{"formula": "monoclinic AuAl (010) surface", "sg": "No. 11", "case": "7.0 Å film", "xc": "PBE", "average nearest-neighbor distance [Å]": 2.551, "separation of the film's two opposite outermost atomic planes [Å]": 5.023, "minimum atomic pair distance r_min [Å]": 2.529}
{"formula": "hexagonal Ti2SiGe (010) surface", "sg": "No. 187", "case": "7.0 Å film", "xc": "PBEsol", "E_vac − EF [eV]": 3.5}
{"formula": "TiNiSi", "sg": "F-43m", "xc": "PBEsol", "harmonic mean of the directional hole effective masses [mₑ]": 1.120}
{"formula": "SrF2", "case": "slab cut parallel to the (111) plane, about 10 Å thick, with H for the outermost F", "xc": "HSE06", "calculated smallest direct gap [eV]": 5.916}
{"formula": "α-BeO", "case": "lithium atom occupying a beryllium lattice site, under +2.4% of biaxial strain in the (0001) plane, 12.5% Li", "xc": "PBE", "remark": "doubtful", "total magnetic moment per cell [μB]": 1, "largest atomic spin magnetic moment [μB]": 0.207}
{"formula": "ZnSe", "case": "slab cut parallel to the (110) plane, about 12 Å thick", "xc": "PBE", "E_vac − E_VBM [eV]": 5.7}
{"formula": "monoclinic TaNbP2 (010) surface", "sg": "No. 7", "case": "14.1 Å film", "xc": "HSE06", "remark": "doubtful: the step to a band edge, which was taken from another method's bands, may not hold here", "calculated smallest direct gap [eV]": 0.389}
{"formula": "δ′-Ti2N", "sg": "I41/amd", "case": "(100) surface, 4.1 Å film", "xc": "PBEsol", "specific surface energy [J/m^2]": 2.0}
{"formula": "orthorhombic Mn3S2Se (010) surface", "sg": "No. 71", "case": "4.9 Å film", "xc": "PET-OMat-S (machine-learned potential)", "specific surface energy [J/m^2]": 0.2}
{"formula": "tetragonal SnTiO4 (110) surface", "sg": "No. 109", "case": "4.7 Å film", "xc": "rVV10", "electron affinity χ [eV]": 5.8}
{"formula": "tetragonal Pd4S (001) surface", "sg": "No. 114", "case": "5.5 Å film", "xc": "r2SCAN", "E_vac − EF [eV]": 5.2}
{"formula": "rutile MoO2 (001) surface", "sg": "No. 136", "case": "7.9 Å film", "xc": "PBE", "remark": "doubtful: the cells may differ in a second way, such as a distortion that only some of them made, so their differences needn't come from the stated change", "density of states within about 0.2 eV of the Fermi energy [states/eV per atom]": 0.556, "largest atomic spin magnetic moment [μB]": 0.002}
{"formula": "Sn2GeSe6", "case": "2D sheet", "xc": "PBE+D3(BJ)", "E_vac − E_VBM [eV]": 5.7}
{"formula": "B20 CoGe", "sg": "P213", "case": "neutral Co vacancy, 32-atom cell, Ge-rich", "xc": "PET-OMat-S (machine-learned potential)", "defect formation energy [eV]": 0.2}
{"formula": "Cs2SnI6 double perovskite", "case": "tantalum atom occupying a tin lattice site, 1 in 4", "xc": "LDA", "remark": "doubtful: it includes the strain energy of another functional's geometry", "ΔE_sub [eV]": -0.6}
{"formula": "rhombohedral Sc2O3 (11-20) surface", "sg": "No. 160", "case": "5.1 Å film", "xc": "PW91", "remark": "doubtful: it includes the strain energy of another functional's geometry", "specific surface energy [J/m^2]": 1.0}